RbKAuAs (P21/m) (-0.75% biaxial strain in the (010) plane) was studied in DFT (PBEsol), where its lowest q = 0 optical phonon frequency ν$_{opt}$ (minus sign if imaginary) equals 43.22 1/cm. Within HSE06 hybrid DFT, RbIn2TlSe4 (P-6m2) (-1% biaxial strain in the (10-10) plane) is found to have a computed minimum vertical band gap of 1.666 eV.